bare Al(111), ordered monolayer of the thiol C6H6S (R-SH → RS* + ½ H2, R = phenyl), 4.84 molecules per nm², 2 per cell by BEEF-vdW on rev-vdW-DF2 geometries (remark: not checked against measurements) => work function of the surface without the monolayer 4.28 eV
clean Ta(110), ordered monolayer of the phosphonic acid C4H11O3P (R-PO(OH)2 → RPO3* + H2, R = butyl), 3.72 molecules per nm², 2 per cell by optB88-vdW on rev-vdW-DF2 geometries (remark: not checked against measurements; noisy by about 0.05 eV) => work function of the surface without the monolayer 4.99 eV
bare Cu(100), ordered monolayer of the carboxylic acid C7HF5O2 (R-COOH → RCOO* + ½ H2, R = pentafluorophenyl), 2.63 molecules per nm², 1 per cell by optB88-vdW on rev-vdW-DF2 geometries (remark: not checked against measurements; noisy by about 0.05 eV) => work function of the surface without the monolayer 4.83 eV
clean Pt(111), ordered monolayer of the sulfonic acid C18H38O3S (R-SO3H → RSO3* + ½ H2, R = octadecyl), 5 molecules per nm², 1 per cell by rev-vdW-DF2 (remark: not checked against measurements) => work function of the surface without the monolayer 5.99 eV
clean Ag(111), ordered monolayer of the alcohol C10H5F17O (R-OH → RO* + ½ H2, R = 1H,1H,2H,2H-perfluorodecyl), 3.47 molecules per nm², 1 per cell by optB88-vdW on rev-vdW-DF2 geometries (remark: not checked against measurements; noisy by about 0.05 eV) => work function of the surface without the monolayer 4.82 eV
bare Ti(0001), ordered monolayer of the thiol C18H38S (R-SH → RS* + ½ H2, R = octadecyl), 4.49 molecules per nm², 1 per cell by BEEF-vdW on rev-vdW-DF2 geometries (remark: not checked against measurements; r2SCAN+rVV10's magnetism here may be an artefact) => work function of the surface without the monolayer 4.53 eV
bare Ru(0001), ordered monolayer of the phosphonic acid C18H39O3P (R-PO(OH)2 → RPO3H* + ½ H2, R = octadecyl), 4.54 molecules per nm², 2 per cell by optB88-vdW on rev-vdW-DF2 geometries (remark: not checked against measurements; noisy by about 0.05 eV) => work function of the surface without the monolayer 5.31 eV
bare (110) surface of RuO2, ordered monolayer of the alcohol C4H10O (R-OH → RO* + H*, R = butyl, H* on a surface anion), 3.4 molecules per nm², 2 per cell by optB88-vdW on rev-vdW-DF2 geometries (remark: not checked against measurements; r2SCAN+rVV10's magnetism here may be an artefact; noisy by about 0.05 eV) => work function of the surface without the monolayer 5.76 eV
clean W(110), ordered monolayer of the carboxylic acid C12H22O2 (R-COOH → RCOO* + ½ H2, R = undec-10-enyl), 4.72 molecules per nm², 1 per cell by r2SCAN+rVV10 on rev-vdW-DF2 geometries (remark: not checked against measurements) => work function of the surface without the monolayer 5.02 eV
clean Au(111), ordered monolayer of the phosphonic acid C18H39O3P (R-PO(OH)2 → RPO3* + H2, R = octadecyl), 4.58 molecules per nm², 1 per cell by optB88-vdW on rev-vdW-DF2 geometries (remark: not checked against measurements; noisy by about 0.05 eV; without the herringbone reconstruction) => work function of the surface without the monolayer 5.46 eV